DFT results

When anatase TiO2 with 1 Sr for Ti and 1 O vacancy in 12 formula units (lowest arrangement found, stress-free, space group P1) is calculated with r2SCAN+rVV10 (remark: not checked against measurements; the anatase cell is partly reconstructed), the ⟨Ti–X⟩ bond length is 1.920 Å, the minimum bond length around Ti is 1.743 Å, the effective number of nearest neighbors around Ti is 5.3, the maximum Ti displacement from the ideal position is 0.90 Å, the ⟨Sr–X⟩ bond length is 2.478 Å and the minimum bond length around Sr is 2.290 Å. We ran PBE0-D3(BJ)/SMD//B3LYP-D4 on the aqueous hydrolysis of the Si-N bond of Si(OSiH3)3-NHSiH3 (SiON cluster model) assisted by H3PO4 (plus 3 explicit H2O, etchant conc. 1 M, proceeding associatively) (remark: this method missed its lab check) and found that its G(product complex) − G(separated reactants) at 25 °C is -26.2 kJ/mol. We ran r2SCAN+rVV10 on tetragonal (P42/nmc) ZrO2 with Y on 12.5% of the cation sites and compensating vacancies on 3.12% of the O sites (clamped to the polar phase's (001) plane at +2% biaxial strain, in its own lowest orientation, one quasi-random Zr28Y4O62 cell) (remark: the tetragonal cell is distorted, and is tetragonal only on average) and found that its volume per cation is 35.60 Å3 and its σ_in-plane, mean (+ tensile, − compressive) is 7.6 GPa. When the reaction Zr-O + H2O → Zr-OH + H-O of one molecule with one Zr-O bond in amorphous Zr2Al2O7 network (arithmetic mean across 3 typical bonds) is calculated with r2SCAN on r2SCAN+rVV10 geometries (remark: the same calculation in r2SCAN+rVV10 missed its lab check on reaction energies; a learned potential made the glass; the search is unsure in glasses with a metal; many such bonds gave no path; at some sites the attacked bond doesn't fully break), the energy change on reaction, starting from the free gas and the gas-free glass (negative when favoured) is 1.71 eV. When a thermal ALD recipe for Rh on Rh(111) (pulse order: Rh(EtCp)(chd), O3, H2) (doses: 10 Pa for 2 s then 100 Pa for 10 s then 100 Pa for 10 s, with 5 s purges, chd: 1,3-cyclohexadiene) is calculated with a mean-field microkinetic model on optB88-vdW//rev-vdW-DF2 (worse than guessing on published processes) (remark: this model missed its lab check; the model has no sink for the precursor's carbon, so any that stays limits growth; no sign that the precursor is stable), the atomic layer deposition window, upper temperature (scanned 50–400 °C) is 400 °C. We ran r2SCAN meta-GGA on the O-Cu pair (O_As–Cu_Ga) in ZB gallium(III) arsenide (lowest-energy configuration for each charge state) and found that its P_min (q = -1, E_F at VBM), lowest principal value of the elastic dipole tensor P_ij (P > 0 for expansion) is -11.7 eV, its middle principal elastic dipole moment at charge -1, Fermi level at VBM (sign convention: positive expands the crystal) is -11.7 eV and its largest eigenvalue of the defect force-dipole tensor at charge -1, with the Fermi level at the valence band edge (positive when the defect expands the lattice) is -4.8 eV. When interstitial Ta in ordered In0.125Al0.875N (space group #8) (ordered alloy) is calculated with HSE06 hybrid DFT (remark: a lower state may be missing; this method missed its lab check on levels), the emission FWHM at 300 K for hole capture in charge state +2 is 0.55 eV. We ran optB88-vdW//rev-vdW-DF2 on dissociation of adsorbed HCN into CN* and H* on Al-terminated RuAl(100) (remark: not checked against measurements) and found that its surface reaction energy ΔE, each adsorbate in its own cell is -0.02 eV.